crystal  system  functional  remark  Bader charge on Ta in the ground state [e]  Bader charge on core-ionised Ta, counting the hole's positive charge [e]  CLS_max − CLS_min for Ta 4f7/2 over like atoms (initial state) [eV]
Ta(110) (clean surface)  surface Ta atom (bonded to 10 Ta, and to F of the adsorbate; 0.1 Å above the adsorbate-free surface's top heavy atom; one of 5 alike) beside reacted NF3 (split into N (on Ta) and 3 × F (on Ta)), coverage 0.81 per nm²  r2SCAN on r2SCAN+rVV10 geometries  other products may be lower  0.27  -0.42  0.31